DFT results

We ran MACE-MPA-0 (machine-learned potential) on CaCuSbTe₃ [No. 11] (remark: doubtful: it relaxed to a cell whose proportions differ from the given one's by over 8%) and found that its atomic volume is 30 Å^3/atom.
When Mo₂W₂PdPt₇ [No. 25] (+1.5% isotropic strain within the (001) plane) is calculated with DFT (r2SCAN), the atomic volume is 15 Å^3/atom.
We ran hybrid DFT (HSE06) on ZrO₂ [No. 141] (fixed PbO₂ cell) and found that its mean nearest-neighbour (NN) spacing is 2.146 angstrom and its ⟨d_NN⟩ (Zr site, 6-fold coordination) is 2.159 angstrom.
When Pt₅PbP [No. 123] is calculated with r2SCAN+rVV10, the average DOS within approximately ±0.2 eV of the Fermi level is 0.330 states/eV per atom.
We ran HSEsol+SOC on Ti₂Au₂AlIn [No. 115] and found that its softest optical mode frequency at q = 0 (negative if unstable) is 98.26 cm⁻¹.
We ran HSE06+BSE on RaO [No. 194] and found that its reflectance (589 nm) is 15.00 % and its refractive index at 589 nm is 2.264.
We ran PBEsol+DMFT on Co3FePdNi3 [P4mm] and found that its max. long-lived d moment (PM state) is 2.472 Bohr magnetons and its maximum equal-time d-shell moment is 2.747 Bohr magnetons.
When FeNi₆Ge [No. 123] is calculated with v2-sregTM, the average DOS within approximately ±0.2 eV of the Fermi level is 0.652 states/eV per atom, the spin polarization P close to the Fermi level is -51.59 % and the largest atomic spin magnetic moment is 2.985 Bohr magnetons.
We ran mTASK on Mn₄GaC₂As [No. 187] and found that its reflectance (589 nm) is 58.09 %, its refractive index at 589 nm is 2.446, its imaginary refractive index (589 nm) is 3.386, its refractive index at 193 nm is 1.833 and its imaginary refractive index (193 nm) is 2.443.
When C₈H₆S₂ [No. 14] (uniaxial [001] strain of -1.5%) is calculated with HLE17, the hole effective mass m_h* harmonically averaged over directions is 7.821 mₑ.
We ran DFT (LDA) on PdPtB [No. 8] and found that its average DOS within approximately ±0.4 eV of the Fermi level is 0.274 states/eV per atom.
When C26H20N2O4Se4 [C2/c] is calculated with r2SCAN+D3(BJ), the average electron effective mass is 2.34 mₑ.
When Ta₆VCrMn₈ [No. 139] is calculated with DFT (r2SCAN), the formation energy from the elements is 0.0 eV/atom.
When ordered Hf₀.₅Zr₀.₅N [No. 12] (-1% isotropic strain within the (001) plane) is calculated with DFT (PBEsol), the atomic volume is 11 Å^3/atom.
We ran PBEsol+D3(BJ)-ATM on Xe [No. 229] and found that its atomic volume is 57 Å^3/atom.
When Ba₂AgSbO₆ [No. 87] is calculated with AM05 (remark: doubtful), the hole effective mass m_h* harmonically averaged over directions is 3.204 mₑ.
We ran vdW-DF2 on Pb4PSbBr2 [P2/m] and found that its atomic volume is 35 Å^3/atom.
When Cd₅Zn₂S₆Se [No. 160] (under uniaxial strain of -3% in the [0001] direction, other dimensions fixed) is calculated with DFT (r2SCAN), the hole effective mass m_h* harmonically averaged over directions is 0.376 mₑ, the ΔE vs. the undeformed cell is 8.135 meV per atom and the uniaxial tensile stress (negative in compression) is -3.338 GPa.
We ran optB88-vdW on Ge2STe [R3m] (-1.5% biaxial strain in the (0001) plane) and found that its atomic volume is 25 Å^3/atom.
We ran DFT (PBEsol) on RhPt4Ag3 [P3m1] and found that its formation energy from the elements is 0.1 eV/atom.
When Ca₃Au₂AgTl₃ [No. 189] (+1.5% isotropic strain within the (0001) plane) is calculated with MACE-MPA-0 (machine-learned potential), the atomic volume is 26 Å^3/atom.
We ran WC on PtNi3Ge2 [P3m1] and found that its average DOS within approximately ±0.4 eV of the Fermi level is 0.525 states/eV per atom.
We ran DFT (r2SCAN) on Ag₁₂CuIn₃ [No. 123] and found that its average DOS within approximately ±0.4 eV of the Fermi level is 0.292 states/eV per atom.
When Mg₂Y₃Sn [No. 164] is calculated with DFT (PBEsol), the C33 is 121.9 GPa, the C44 is 25.37 GPa, the Poisson's ratio (Hill) is 0.276, the speed of sound (longitudinal, polycrystalline) is 4.438 km/s, the transverse wave speed c_T in a polycrystalline solid is 2.469 km/s and the Debye temperature from elastic constants is 277.2 K.